Calculated properties

| compound | case | method | remark | d_min(Mn-O) at the Mn solute [Å] | d_min(Mn-Al) at the Mn solute [Å] | d_min(Mn-Ru) at the Mn solute [Å] | Hirshfeld spin moment of the Mn solute [μB] | volume of the Voronoi polyhedron around the Mn solute [Å³] |
|---|---|---|---|---|---|---|---|---|
| Mn at the coincidence interface of Ru(0001) with Al-terminated α-Al2O3(0001) | most stable site, one solute atom per 0.76 nm², matched at 3:1 surface cells, rotated by 30°, Al2O3 strained by -1.6% and -1.6% | DFT (r2SCAN) | an idealized interface, with no sites tried inside the Al2O3 | 2.19 | 2.57 | 2.64 | 3.45 | 13.4 |